Simulation summary

According to r²SCAN, Ba₂Ir₃As₄ (Fmmm, #69) has a shear elastic modulus of 23.0 GPa, a modulus of elasticity in tension of 59.8 GPa, a Poisson coefficient of 0.30, a calculated density of 8.97 g/cm3, a bulk modulus B of 42.6 GPa and a universal anisotropy factor A_U of 1.5.
At the r²SCAN level, CrCo2Ir (Cmcm) shows an electric field gradient (EFG) V_zz at chromium nuclei of 1.20 ×10²¹ V/m², an EFG asymmetry (Cr) of 0.91, a Cr quadrupolar coupling constant C_Q (absolute value) of 4.36 MHz, a highest ν_NQR(Cr) of 2.46 MHz, an electric field gradient (EFG) V_zz at cobalt nuclei of 1.32 ×10²¹ V/m² and an EFG asymmetry (Co) of 0.42.